{"formula": "monoclinic Ag₂Ga₂Se₃S", "sg": "C2", "xc": "r²SCAN+rVV10", "magnetic moment per atom [μB/atom]": 0.00}
{"formula": "hexagonal Na₃La₉O₃(BO₃)₈", "sg": "P6̄2m", "xc": "r²SCAN", "magnetic moment per atom [μB/atom]": 0.00}